First-principles data

Compound, System, Theory, Remark, Lower limit of log10(uptake rate on TiN(100) / uptake rate on Al₂O₃) at 250 °C, Lower limit of log10(uptake rate on TiN(100) / uptake rate on Al₂O₃) at 350 °C, Upper limit of the common logarithm of the ratio of the uptake rate on the (100) surface of TiN to that on Al₂O₃ at 250 °C, Upper limit of the common logarithm of the ratio of the uptake rate on the (100) surface of TiN to that on Al₂O₃ at 350 °C
uncovered TiN(100) compared with amorphous Al₂O₃ having an OH density of 7.2 nm⁻², "initial uptake of bis(tert-butylimido)bis(dimethylamido)molybdenum after the inhibitor butanal (100 Pa; a full layer wherever it stays), p_precursor = 10 Pa", transition-state theory on rev-vdW-DF2//r²SCAN+rVV10 (no better than guessing on published processes), "this method missed its lab check on sticking probabilities; first steps on ideal surfaces, not a film's selectivity; one patch of a glass that a learned potential made; the limits are for a further step that takes 1 s or no time; the slab has a lower form; this approach missed its lab check on selectivity; uptake on Al2O3 is rough; uptake on TiN(100) is rough", -52.6, -44.4, -51.3, -43.3